Simulation summary

formula; symmetry; theory; result
hafnium nickel tin half-Heusler; -; HSE06+D3; "elastic constant C33 293 GPa; elastic constant C44 90.6 GPa; elastic constant C66 90.6 GPa"
Na2In2GeSe6; Cc; AM05; heat of formation -0.68 eV per atom